{"formula": "rhombohedral MnHgO3", "sg": "#148", "xc": "r2SCAN", "largest on-site spin moment [Bohr magnetons]": 2.614}
{"formula": "Ta3Mn", "sg": "P4/mmm", "case": "Hf substituting for Ta (13-fold site), 1 in 24", "xc": "r2SCAN", "energy of substitution [eV]": 0.3}
{"formula": "orthorhombic Ga3Sr2(100)", "sg": "#43", "case": "thickness t = 13.0 Å", "xc": "PET-OMat-S (machine-learned potential)", "surface energy per unit area [J/m^2]": 0.5}
{"formula": "monoclinic AlCu5Pt6", "sg": "#12", "case": "substitutional Zn on the Cu site (site 3 of 3), 1 out of 15", "xc": "PBEsol", "density of states within about 0.4 eV of the Fermi energy [states/eV per atom]": 0.579}
{"formula": "cubic CoLiNa2H6(110)", "sg": "#225", "case": "thickness t = 7.4 Å", "xc": "LDA", "remark": "doubtful: it includes the strain energy of another functional's geometry", "surface energy per unit area [J/m^2]": 0.8}
{"formula": "hexagonal tungsten disilicide", "sg": "#180", "case": "substitutional Te on the W site, 1 out of 9", "xc": "HSE06", "calculated E_gap (HOMO-LUMO) [eV]": 0.000}
{"formula": "TaNbAsP", "sg": "P1", "xc": "optB88-vdW", "density of states within about 0.4 eV of the Fermi energy [states/eV per atom]": 0.242}
{"formula": "rhombohedral SnGeIn4Se8", "sg": "#160", "case": "neutral Sn-on-In antisite (6-fold site), 28 atoms per supercell, pure elements as reference", "xc": "r²SCAN-L", "remark": "doubtful: it includes the strain energy of another functional's geometry", "formation enthalpy [eV]": 0.7}
{"formula": "monoclinic silver metaborate(001)", "sg": "#15", "case": "thickness t = 7.6 Å", "xc": "HSE06", "CBM depth below vacuum [eV]": 3.6}
{"formula": "orthorhombic Ir5Ta", "sg": "#65", "xc": "MS0", "remark": "doubtful: it includes the strain energy of another functional's geometry", "formation energy per atom [eV per atom]": -0.4}
{"formula": "trigonal CoScCs2Br6", "sg": "#164", "xc": "r2SCAN", "formation energy per atom [eV per atom]": -1.8}
{"formula": "rhombohedral RuLaBa2O6", "sg": "#148", "case": "substitutional In on the Ru site, 1 out of 4", "xc": "r2SCAN", "remark": "not the ground state", "lattice constant a [Å]": 6.119, "c-axis lattice parameter [Å]": 14.76, "average bond length at the dopant site (6 nearest neighbors) [Å]": 2.133, "per-atom volume change ΔV/V0 [%]": 1.656}
{"formula": "orthorhombic PtSrH4(001)", "sg": "#71", "case": "thickness t = 10.5 Å", "xc": "vdW-DF3-opt1", "surface energy per unit area [J/m^2]": 0.4}
{"formula": "monoclinic Hf3PTe3", "sg": "#11", "case": "neutral native Te interstitial, 28 atoms per supercell, pure elements as reference", "xc": "PET-MAD-S 1.6 (machine-learned potential)", "formation enthalpy [eV]": 3.5}
{"formula": "rhombohedral In3CuAu6", "sg": "#148", "case": "substitutional Pd on the Au site (next to 5 Au, 1 Cu and 5 In), 1 out of 24", "xc": "r2SCAN", "lattice constant a [Å]": 11.89, "c-axis lattice parameter [Å]": 9.215, "average bond length at the dopant site (11 nearest neighbors) [Å]": 2.883, "per-atom volume change ΔV/V0 [%]": -0.529}
{"formula": "ScRu4Sn3", "sg": "I4/mmm", "case": "(100) surface, 6.7 Å film", "xc": "r2SCAN", "surface energy per unit area [J/m^2]": 1.7}
{"formula": "rhombohedral Al2W3Ti3(10-10)", "sg": "#155", "case": "thickness t = 10.2 Å", "xc": "EAM (force field)", "surface energy per unit area [J/m^2]": 1.5}
{"formula": "cubic cesium hexafluoroplatinate(IV)", "sg": "#225", "case": "(110) facet, thickness t = 6.3 Å", "xc": "vdW-DF-C09", "calculated band gap [eV]": 2.8}
{"formula": "Y4FeZn3", "sg": "P4/mmm", "case": "neutral Zn-on-Y antisite (8-fold site), 32-atom cell", "xc": "HSE06", "remark": "doubtful: the cells may be in different spin or electronic states, so their differences needn't come from the stated change", "density of states within about 0.4 eV of the Fermi energy [states/eV per atom]": 0.555, "spin polarisation near the Fermi level [%]": -4.82, "net spin magnetisation per cell [Bohr magnetons]": 6.69, "largest on-site spin moment [Bohr magnetons]": 2.819}
{"formula": "NbMnRuIr", "sg": "F-43m", "case": "neutral Nb-on-Ru antisite, 32-atom cell, from the pure elements", "xc": "MACE-MPA-0 (machine-learned potential)", "formation enthalpy [eV]": 0.5}
{"formula": "orthorhombic AlInZnZr", "sg": "#47", "case": "neutral In-on-Al antisite, calculated in a cell of 32 atoms", "xc": "r2SCAN", "average outward relaxation of the first-neighbor shell around the defect [Å]": 0.043, "maximum host-atom displacement [Å]": 0.047}
{"formula": "Zn4HfSn3O12", "sg": "P-1", "xc": "PBEsol", "remark": "doubtful: the cell and its end members may not have kept one structure", "energy of mixing ΔE_mix (reference states: ZnHfO3 and ZnSnO3, both in space group Pnma) [meV atom⁻¹]": -0.115}
{"formula": "V10Mo", "sg": "C2/m", "case": "(001) surface, 11.2 Å film", "xc": "MACE-MPA-0 (machine-learned potential)", "surface energy per unit area [J/m^2]": 3.0}
{"formula": "cubic CrAsSe(001)", "sg": "#198", "case": "thickness t = 12.1 Å", "xc": "PBEsol", "valence band maximum below the vacuum level [eV]": 4.9}